DFT results

Q: What does r2SCAN give for Ta₃Mn₃C (tantalum manganese carbide) [P4mm, no. 99]?
A: The formation energy is -0.15 eV/atom.

Task: estimate the a study of an altermagnet's splitting in HSE06 (with r²SCAN's k-mesh correction) result for NaPrMn₂O₆ (sodium praseodymium manganese oxide) [Imm2, no. 44] (remark: from a coarse k-mesh).
Answer: mean altermagnetic splitting in HSE06 0.034 eV

Task: estimate the HSE06 result for Li₂CoO₃ (lithium cobalt oxide) [Fddd, no. 70].
Answer: calculated band gap 2.73 eV

Q: What does r²SCAN+rVV10 give for P₂O₅ (diphosphorus pentoxide) [R-3m, no. 166]?
A: The magnetic moment is 0.00 μB/atom.

Task: estimate the PBE result for LaPtAl [Pnma].
Answer: magnetic moment 0.00 μB/atom

Task: estimate the r²SCAN+U result for NaMnF₅ (sodium manganese fluoride) [C2/c, no. 15].
Answer: formation energy -2.70 eV/atom

Q: What does HSE06 give for MgSO₄ (magnesium sulphate) [I-4, no. 82]?
A: The calculated least direct gap is 7.48 eV.

Task: estimate the GW (G₀W₀@r²SCAN) result for Fr₅Pb₂F₉ (francium lead fluoride) [R32, no. 155] (start: r²SCAN).
Answer: calculated band gap 5.69 eV